{"compound": "GaInPt2(001)", "space_group": "#59", "method": "RPA, on RPBE's structures", "adsorption energy of OH in the random phase approximation [eV]": 0.07}